Simulation summary

Ir (iridium) [Fm-3m], (7 7 -1) free surface, unreconstructed (110) vicinal; RPBE on rescaled PBEsol geometries (remark: not checked against measurements); work function 4.84 eV
Co (cobalt metal) [P63/mmc], decohesion at a (0001) layer of hafnium atoms substituting for cobalt, Hf coverage 4.78 atoms nm⁻² or 1 per 4 primitive 1×1 cells, no net cell charge, cleavage through a 1.98 Å interlayer gap, Hf on the relaxed free surface after separation; DFT (PBEsol); work function (of the face with Hf) 3.90 eV
Rh (elemental rhodium) [Fm-3m], (11 9 -1) free surface, unreconstructed (110) vicinal; r2SCAN+rVV10 on rescaled PBEsol geometries (remark: not checked against measurements; run without spin, though a magnetic state lies lower); work function 4.64 eV
Al(111) with Sn in a quarter of its top layer; RPBE (remark: the added element's arrangement is assumed); work function 4.01 eV
Ru [P63/mmc], cleavage through a sheet of Nb on Ru sites in the (0001) plane, 3.95 Nb per nm² or 1 per 4 primitive cells of the plane, neutral cell, cut between atomic planes 2.13 Å apart, with Nb on the relaxed surface after cleaving; r2SCAN meta-GGA; work function (of the face with Nb) 4.89 eV
Pt (platinum) [Fm-3m], (223) slab, unreconstructed (111) vicinal; RPBE on rescaled PBEsol geometries (remark: not checked against measurements); work function 5.45 eV; vs experiment: Pt (Fm-3m): work function 5.7 eV (approximate mid-value of reported values)
TiN [Fm-3m], (335) surface, unreconstructed, vicinal to Ti-ended (111), second lowest-energy edge termination in PBEsol at midway chemical potentials, whose least coordinated atom is Ti with 3 neighbours, with 0.33 more N atoms per period than the crystal and its terraces would have; DFT (PBEsol) (remark: not checked against measurements); work function 4.11 eV; vs experiment: TiN (Fm-3m): work function 3.75 eV
IrSi (iridium monosilicide) [Pnma], (100) slab, MnP-type structure, axes b < a < c, 16.6 Å slab, with a stepped cut in a cell of 6.50 × 7.06 Å at 63°; r2SCAN meta-GGA; work function (the lower of its 2 distinct values) 4.66 eV; work function (the higher of its 2 distinct values) 5.09 eV